DFT results

* rhombohedral Al₆O (space group R3̄m, #166): r²SCAN calculated band gap 0.0 eV
* WGeSi (space group C2/m), As substituting for Ge, 1 in 12: r²SCAN electronic density of states near the Fermi level (within about 0.4 eV) 0.171 states/eV per atom
* monoclinic Ag₃LiCl₄ (space group C2/m, #12), (100) facet, film 12.8 angstroms in thickness: PBEsol calculated band gap 1.6 eV
* 2H-ZnSe, (101̄0) facet, film 3.5 angstroms in thickness: HSE06@PBE VBM depth below vacuum 6.4 eV; vs experiment: ZnSe (F-43m): ionisation energy = 6.82 eV (vacuum-cleaved surface)
* trigonal SnTiS₃Se (space group P3m1, #156), Te dopant on a Se site (TeSe), 1 in every 4 substituted: LDA (remark: doubtful: it includes the strain energy of another functional's geometry) substitutional energy 0.5 eV
* trigonal ordered Hf₀.₂₅Zr₀.₇₅S₀.₂₅Se₁.₇₅ (space group P3m1, #156), neutral Se interstitial (Seᵢ), 36-atom cell, μi = μi(pure element): MACE-MPA-0+D3(BJ) (machine-learned potential) E_form 1.1 eV
* orthorhombic Ga₃As₂Sb (space group Imm2, #44): PBEsol atomic volume 25 A^3/atom
* rhombohedral ZnSiAs₂ (space group R3m, #160), Sb dopant on a Zn site (SbZn), 1 in every 7 substituted: r²SCAN electronic density of states near the Fermi level (within about 0.4 eV) 0.220 states/eV per atom
* TaZrHfS₆, ultrathin sheet: PBE (remark: doubtful) electronic density of states near the Fermi level (within about 0.4 eV) 0.325 states/eV per atom
* rock salt NaCl (space group Fm3̄m, #225): PBEsol average high-frequency dielectric constant 2.570, directionally averaged long-wavelength refractive index 1.603, linear birefringence (e-ray index minus o-ray index) 0.000; vs experiment: electronic permittivity = 2.25 (NaCl structure, square of refractive index), refractive index = 1.544 (rocksalt, white light)
* tetragonal PbLi₂GeS₄ (space group I4̄2m, #121), Ga dopant on a Ge site (GaGe), 1 in every 4 substituted: PBEsol substitutional energy 0.6 eV
* monoclinic ordered ThSe₁.₅S₁.₅ (space group Pm, #6): HSEsol (remark: doubtful: it includes the strain energy of another functional's geometry) energy relative to the composition-weighted average of ThSe₃ and ThS₃ in their P21/m forms 14.19 meV/atom